{"formula": "Rh + Ag system (two neutral atoms in free space)", "case": "different orbitals for different spins, lowest state found", "xc": "scalar-relativistic r²SCAN", "net number of unpaired spins (0.35 Å apart)": 4, "net number of unpaired spins (0.4 Å apart)": 4, "net number of unpaired spins (0.45 Å apart)": 6, "net number of unpaired spins (0.5 Å apart)": 4, "net number of unpaired spins (0.7 Å apart)": 0.00, "net number of unpaired spins (0.8 Å apart)": 2}
{"formula": "an isolated pair of neutral Si and Ni atoms", "case": "lowest electronic state found, spin-unrestricted", "xc": "scalar-relativistic ωB97M-V", "remark": "unlike r2SCAN's", "net number of unpaired spins (0.6 Å apart)": 0.00, "net number of unpaired spins (1.3 Å apart)": 0.00}
{"formula": "an isolated pair of neutral Be and Ti atoms", "case": "lowest electronic state found, spin-unrestricted", "xc": "scalar-relativistic r²SCAN", "net number of unpaired spins (1.3 Å apart)": 0.00, "net number of unpaired spins (1.4 Å apart)": 0.00, "net number of unpaired spins (1.5 Å apart)": 4, "net number of unpaired spins (1.6 Å apart)": 4, "net number of unpaired spins (2.2 Å apart)": 4}
{"formula": "an isolated pair of neutral Na and Mo atoms", "case": "lowest electronic state found, spin-unrestricted", "xc": "scalar-relativistic r²SCAN", "net number of unpaired spins (0.5 Å apart)": 3, "net number of unpaired spins (0.6 Å apart)": 1, "net number of unpaired spins (0.7 Å apart)": 1, "net number of unpaired spins (0.8 Å apart)": 1, "net number of unpaired spins (0.9 Å apart)": 1, "net number of unpaired spins (1 Å apart)": 1}
{"formula": "an isolated pair of neutral Be and Ar atoms", "case": "lowest electronic state found, spin-unrestricted", "xc": "scalar-relativistic MP2", "remark": "unlike r2SCAN's", "net number of unpaired spins (0.7 Å apart)": 0.00}
{"formula": "an isolated pair of neutral S and Au atoms", "case": "lowest electronic state found, spin-unrestricted", "xc": "scalar-relativistic r²SCAN", "net number of unpaired spins (0.3 Å apart)": 1, "net number of unpaired spins (0.35 Å apart)": 1, "net number of unpaired spins (0.4 Å apart)": 1, "net number of unpaired spins (0.45 Å apart)": 1, "net number of unpaired spins (0.5 Å apart)": 1, "net number of unpaired spins (0.6 Å apart)": 1}
{"formula": "an isolated pair of neutral C and Cr atoms", "case": "lowest electronic state found, spin-unrestricted", "xc": "scalar-relativistic r²SCAN", "net number of unpaired spins (0.8 Å apart)": 4, "net number of unpaired spins (1 Å apart)": 2, "net number of unpaired spins (1.1 Å apart)": 2, "net number of unpaired spins (1.2 Å apart)": 2, "net number of unpaired spins (1.3 Å apart)": 2}
{"formula": "an isolated pair of neutral Ne and P atoms", "case": "lowest electronic state found, spin-unrestricted", "xc": "scalar-relativistic r²SCAN", "net number of unpaired spins (2.4 Å apart)": 3, "net number of unpaired spins (2.6 Å apart)": 3, "net number of unpaired spins (2.8 Å apart)": 3, "net number of unpaired spins (3 Å apart)": 3}
{"formula": "Se + Sb system (two neutral atoms in free space)", "case": "different orbitals for different spins, lowest state found", "xc": "scalar-relativistic LDA", "remark": "unlike r2SCAN's", "net number of unpaired spins (0.45 Å apart)": 3, "net number of unpaired spins (0.6 Å apart)": 1, "net number of unpaired spins (0.7 Å apart)": 1}
{"formula": "an isolated pair of neutral P and V atoms", "case": "lowest electronic state found, spin-unrestricted", "xc": "scalar-relativistic r²SCAN", "net number of unpaired spins (1.8 Å apart)": 2}
{"formula": "an isolated pair of neutral Si and Cs atoms", "case": "lowest electronic state found, spin-unrestricted", "xc": "scalar-relativistic PBE0", "remark": "unlike r2SCAN's", "net number of unpaired spins (1.1 Å apart)": 1, "net number of unpaired spins (2.4 Å apart)": 1}
{"formula": "O + Ru system (two neutral atoms in free space)", "case": "different orbitals for different spins, lowest state found", "xc": "scalar-relativistic ωB97M-V", "remark": "unlike r2SCAN's", "net number of unpaired spins (0.6 Å apart)": 0.00, "net number of unpaired spins (1.3 Å apart)": 0.00, "net number of unpaired spins (1.5 Å apart)": 2}